Computed values

## TeSe4 [Cc, no. 9]
r2SCAN+D4 results
magnetic moment: 0.0 μB per atom

## Ta2TcB2 [Pmmn, no. 59]
r2SCAN meta-GGA results
average volume per atom: 12 A^3/atom

## Os2B3 [P-6m2, no. 187]
r2SCAN meta-GGA results
crystallographic density Dx: 14.36 g/cm^3
ΔE vs. competing phases: 12 meV atom⁻¹
E_coh: 7.22 eV/atom
total density of states (TDOS) at EF: 0.18 per eV per atom
experiment: Os2B3 (hexagonal, P63/mmc): density = 14.48 g/cm³ (theoretical density from lattice)

## CsCu3Co4Ge2O12 [Amm2, no. 38]
r2SCAN+U results
bulk modulus B: 95 GPa

## Li2PtAl2 [I4/mmm]
r2SCAN meta-GGA results
ΔHf: -0.5 eV/atom

## Y4HfN5 [C2/m, no. 12]
r2SCAN meta-GGA results
magnetic moment: 0.0 μB per atom

## Ba4Pu2HfO10 [P2_1/c, no. 14]
r2SCAN+rVV10 results
ΔHf: -3.4 eV/atom

## KLa2Te3 [Immm, no. 71]
r2SCAN+rVV10 results
average volume per atom: 36 A^3/atom

## Al3TaN4(11-20) [P6_3mc, no. 186]
r2SCAN meta-GGA results
ionization potential: 4.1 eV

## Fe3Ni4Al8 [Pm-3m]
r2SCAN meta-GGA results
crystallographic density Dx: 5.48 g/cm^3
ΔE vs. competing phases: 25 meV atom⁻¹
E_coh: 4.57 eV/atom
total density of states (TDOS) at EF: 0.32 per eV per atom

## W2Si(001) [P4_2/mnm, no. 136]
r2SCAN meta-GGA results
work function φ: 4.5 eV

## YAG (Y3Al5O12)
r2SCAN meta-GGA results
crystallographic density Dx: 4.55 g/cm^3
ΔE vs. competing phases: -21 meV atom⁻¹
E_coh: 6.80 eV/atom
experiment: density = 4.53 g/cm³ (cubic)

## H2BPO5 [P1]
HSE06 hybrid DFT results
theoretical band-gap energy: 8.7 eV

## Ag3S2O7 [P-1, no. 2]
r2SCAN meta-GGA results
bulk modulus B: 24 GPa

## ScTi2Ru4Bi(211) [I4/mmm, no. 139]
DFT (PBEsol) results
surface energy per unit area: 2.1 J m⁻²

## LiTa2N3 [Pnma, no. 62]
r2SCAN meta-GGA results
ΔHf: -1.4 eV/atom

## TiNb3S6(0001) [P6_322, no. 182]
r2SCAN+rVV10 results
surface energy per unit area: 1.2 J m⁻²

## KAg2Au3 [P6/mmm, no. 191]
r2SCAN meta-GGA results
bulk modulus B: 81 GPa

## Na2Ni3O7 [P-1]
DFT (PBEsol) results
Wulff area fraction of the main facet family: 31 %
equilibrium morphology flatness: 1.77
degree of elongation of the equilibrium particle shape: 1.04
particle sphericity from the Wulff construction: 0.87

## GeMoO4 [Cmmm, no. 65]
r2SCAN+U results
crystallographic density Dx: 6.19 g/cm^3
ΔE vs. competing phases: 29 meV atom⁻¹

## Bi3VO7 [P-1, no. 2]
py-sc-fermi, on r2SCAN's energies with HSE06's band edges results
log₁₀ of the 300 K free-electron density in electrons per cubic centimeter: 2.5
depth of the electron chemical potential below the bottom of the conduction band at room temperature: 1.08 eV

## Ba7CuNb16O48 [Pm, no. 6]
r2SCANh results
theoretical band-gap energy: 2.5 eV

## TlTm3V4O16 [P-4m2, no. 115]
HSE06 hybrid DFT results
remark: 4f levels left out
bandgap calculated with spin–orbit coupling (SOC): 3.69 eV

## BaPtO3 [P63/mmc]
r2SCAN meta-GGA results
ΔHf: -1.6 eV/atom

## La3ZnInS7 [P63]
r2SCAN+rVV10 results
average volume per atom: 24 A^3/atom

## Zn3Ga4Ge3N10 [P1, no. 1]
HSE06 hybrid DFT results
average volume per atom: 11 A^3/atom

## Ti5AlBi3 [P63/mcm]
r2SCAN meta-GGA results
average volume per atom: 19 A^3/atom

## Mn3Fe9Si4(100) [Amm2, no. 38]
r2SCAN meta-GGA results
surface energy per unit area: 2.0 J m⁻²

## Cs2MgCl4 [Pnma]
r2SCAN+rVV10 results
crystallographic density Dx: 3.08 g/cm^3
ΔE vs. competing phases: 30 meV atom⁻¹
E_coh: 3.55 eV/atom

## MgBeTe2 [Pca2_1, no. 29]
r2SCAN+rVV10 results
bulk modulus B: 48 GPa

## Ga5Al3GeO14 [Cm, no. 8]
r2SCAN meta-GGA results
bulk modulus B: 188 GPa

## B9C3N8 [C2/m, no. 12]
r2SCAN meta-GGA results
ΔHf: -1.1 eV/atom